DFT results

Compound, Space group, System, Theory, Remark, Surface energy [J/m2]
TiNbGe4 (010), "Amm2, no. 38", 3.7 Å thick film, r²SCAN, doubtful: it includes the strain energy of another functional's geometry, 1.56
PbGeSSe (100), "Pmn2_1, no. 31", 6.1 Å thick film, GGA-PBEsol, -, 0.44
Cd2AsBr, P3m1, "(11-20) surface, 4.5 Å film", GGA-PBEsol, doubtful: it includes the strain energy of another functional's geometry, 0.21
NiCu2Al, P3m1, "(11-20) surface, 4.0 Å film", MACE-MPA-0 (machine-learned potential), -, 1.45
GaAlO3, Pmn21, "(100) surface, 10.7 Å film", GGA-PBEsol, "doubtful: the cells may differ in a second way, such as a distortion that only some of them made, so their differences needn't come from the stated change", 1.16
TiIrO4 (100), "Cmmm, no. 65", 9.6 Å thick film, LDA, doubtful: it includes the strain energy of another functional's geometry, 1.80
CaAlAs (11-20), "P3m1, no. 156", 5.9 Å thick film, r²SCAN, doubtful: it includes the strain energy of another functional's geometry, 0.72
L11 CoPt, R-3m, "(10-10) surface, 6.2 Å film", PET-OMat-S (machine-learned potential), -, 1.98
tetragonal perovskite SrHfO3 (100), -, 8.6 Å thick film, SevenNet-0 (machine-learned potential), -, 1.17
Zn3S2Se (11-20), "P3m1, no. 156", 5.8 Å thick film, PET-OMAD-S (machine-learned potential), -, 0.49
HgTe (110), "F-43m, no. 216", 11.7 Å thick film, GGA-PBE, -, 0.12
CoPtAl2 (010), "Pmc2_1, no. 26", 5.2 Å thick film, GGA-PBEsol, -, 1.85